DFT results

1. titanium niobium selenide TiNbSe$_{4}$ (P$\bar{3}$m1, No. 164): rVV10 mean density of states in a window of roughly ±0.2 eV centred on E$_{F}$ 0.538 states/eV per atom, arithmetic mean of the Voigt and Reuss shear moduli 24.76 GPa, aggregate Young's modulus Y (VRH) 61.82 GPa, elastic stiffness constant C$_{11}$ 112.8 GPa, elastic stiffness constant C$_{12}$ 27.92 GPa, elastic stiffness constant C$_{13}$ 17.14 GPa
2. Hf$_{2}$OSe (P6$_{3}$/mmc, No. 194): BLYP mean density of states in a window of roughly ±0.2 eV centred on E$_{F}$ 0.324 states/eV per atom
3. HfRu2P2 (I4/mmm): DFT-r2SCAN mean density of states in a window of roughly ±0.2 eV centred on E$_{F}$ 0.324 states/eV per atom
4. GaAl$_{2}$BSb$_{4}$ (R3m, No. 160): DFT-PBEsol mean density of states in a window of roughly ±0.2 eV centred on E$_{F}$ 0.037 states/eV per atom, arithmetic mean of the Voigt and Reuss shear moduli 32.51 GPa, aggregate Young's modulus Y (VRH) 82.45 GPa, elastic stiffness constant C$_{11}$ 102.1 GPa, elastic stiffness constant C$_{12}$ 36.40 GPa, elastic stiffness constant C$_{13}$ 32.52 GPa
5. intermetallic Y$_{3}$PdGa$_{2}$ (P4/mmm, No. 123): DFT-r2SCAN mean density of states in a window of roughly ±0.2 eV centred on E$_{F}$ 0.429 states/eV per atom
6. Ti$_{4}$CdC$_{2}$P (P$\bar{6}$m2, No. 187), fixed Ti$_{4}$InC$_{2}$P cell: r²SCAN+SOC mean density of states in a window of roughly ±0.2 eV centred on E$_{F}$ 0.560 states/eV per atom
7. intermetallic MoTiAl$_{2}$ (P4/mmm, No. 123): DFT (LDA) mean density of states in a window of roughly ±0.2 eV centred on E$_{F}$ 0.622 states/eV per atom, Fermi-surface average of v$_{F}$ 3.863 10⁵ m/s
8. PtPdNi2Si2 (P4mm), +1.6% uniaxial strain along [001], other dimensions held: DFT (LDA) mean density of states in a window of roughly ±0.2 eV centred on E$_{F}$ 0.164 states/eV per atom, E$_{strained}$ − E$_{unstrained}$ 3.768 meV atom⁻¹, applied uniaxial stress (σ > 0 for tension) 6.115 GPa
9. intermetallic NbIr (P2$_{1}$/m, No. 11): DFT-HSE06 mean density of states in a window of roughly ±0.2 eV centred on E$_{F}$ 0.514 states/eV per atom, Fermi-surface average of v$_{F}$ 6.069 10⁵ m/s
10. ScPt2Zn3 (P6/mmm): DFT-r2SCAN mean density of states in a window of roughly ±0.2 eV centred on E$_{F}$ 0.529 states/eV per atom
11. intermetallic ZnCuAl (Ama2, No. 40), fixed AuCuAl cell: GAM mean density of states in a window of roughly ±0.2 eV centred on E$_{F}$ 0.255 states/eV per atom
12. silver hexathiohypodiphosphate (Imm2, No. 44): DFT-HSE06 mean density of states in a window of roughly ±0.2 eV centred on E$_{F}$ 0.060 states/eV per atom
13. BaSrCd$_{4}$In$_{2}$Ga$_{2}$ (Amm2, No. 38): DFT (LDA) mean density of states in a window of roughly ±0.2 eV centred on E$_{F}$ 0.390 states/eV per atom
14. intermetallic CoNi$_{3}$Al$_{2}$ (P2/m, No. 10): PBEsol+SOC mean density of states in a window of roughly ±0.2 eV centred on E$_{F}$ 0.895 states/eV per atom, maximum local spin moment 1.393 μ_B, maximum magnitude of the site-projected orbital moment 0.086 μ_B
15. WNi2 (Immm): r²SCAN+rVV10 mean density of states in a window of roughly ±0.2 eV centred on E$_{F}$ 0.557 states/eV per atom, Fermi-surface average of v$_{F}$ 4.427 10⁵ m/s
16. HfNbCAl (P6$_{3}$mc, No. 186): DFT-HSE06 mean density of states in a window of roughly ±0.2 eV centred on E$_{F}$ 0.249 states/eV per atom
17. intermetallic IrNi$_{2}$Ag (R$\bar{3}$m, No. 166): DFT-PBEsol mean density of states in a window of roughly ±0.2 eV centred on E$_{F}$ 1.265 states/eV per atom, Fermi-surface average of v$_{F}$ 2.659 10⁵ m/s, arithmetic mean of the Voigt and Reuss shear moduli 93.72 GPa, aggregate Young's modulus Y (VRH) 245.9 GPa, elastic stiffness constant C$_{11}$ 401.5 GPa, elastic stiffness constant C$_{12}$ 159.7 GPa
18. yttrium monotelluride (P4/nmm, No. 129), fixed ScTe cell: DFT-r2SCAN mean density of states in a window of roughly ±0.2 eV centred on E$_{F}$ 0.461 states/eV per atom, Fermi-surface average of v$_{F}$ 5.331 10⁵ m/s, free-carrier plasma energy averaged over all directions 3.881 eV, Drude ħω_p (ab-plane component) 4.560 eV, c-axis Drude plasma frequency 1.901 eV, ρ$_{0λ}$ averaged over transport directions 19.35 10⁻¹⁶ Ω m²
19. magnesium titanium carbide MgTi$_{2}$C (R3m, No. 160): DFT (LDA) mean density of states in a window of roughly ±0.2 eV centred on E$_{F}$ 0.724 states/eV per atom, Fermi-surface average of v$_{F}$ 2.609 10⁵ m/s
20. intermetallic Ta$_{2}$Co (I4/mcm, No. 140), -2% biaxial strain parallel to (001): r²SCAN+SOC mean density of states in a window of roughly ±0.2 eV centred on E$_{F}$ 0.815 states/eV per atom, E$_{strained}$ − E$_{unstrained}$ 18.28 meV atom⁻¹, mean in-plane stress σ$_{∥}$ (positive = tensile) -9.786 GPa
21. intermetallic TiTaWPt (F$\bar{4}$3m, No. 216): DFT-PBEsol mean density of states in a window of roughly ±0.2 eV centred on E$_{F}$ 0.917 states/eV per atom, Fermi-surface average of v$_{F}$ 3.419 10⁵ m/s, arithmetic mean of the Voigt and Reuss shear moduli 89.96 GPa, aggregate Young's modulus Y (VRH) 239.8 GPa, elastic stiffness constant C$_{11}$ 334.8 GPa, elastic stiffness constant C$_{12}$ 191.2 GPa
22. La$_{2}$PSb (P4/mmm, No. 123): LDA (VWN) mean density of states in a window of roughly ±0.2 eV centred on E$_{F}$ 0.116 states/eV per atom
23. Heusler NbRu$_{2}$Al, -0.8% strain applied along the [001] axis: WC mean density of states in a window of roughly ±0.2 eV centred on E$_{F}$ 0.079 states/eV per atom
24. intermetallic Mn$_{2}$Bi (P4/nmm, No. 129): MS-B86bl (remark: not the ground state) mean density of states in a window of roughly ±0.2 eV centred on E$_{F}$ 0.673 states/eV per atom, spin polarisation near the Fermi level -42.87 %, maximum local spin moment 3.909 μ_B